Simulation summary

tetragonal ZrO2, +3% [100]/[001] shear strain by r2SCAN+D3(BJ) => energy relative to the unstrained cell 1.058 meV/atom, shear stress 0.993 GPa
orthorhombic ScHf4Ti (Amm2) by hybrid DFT (HSE06) => longitudinal speed of sound in a polycrystal 4.305 km/s, transverse speed of sound in a polycrystal 2.539 km/s, elastic Debye temperature 298.9 K
β-Ga2O3 (C2/m), +1.5% biaxial strain parallel to (010) by DD-r2SCANH => calculated band gap 5.26 eV [experimental value: unstrained Ga2O3 (C2/m): band gap = 4.9 eV (bulk)]
rhombohedral Mn2Ge2STe3 (R3m) by DFT-PBEsol (remark: not the ground state) => energy of formation -0.06 eV per atom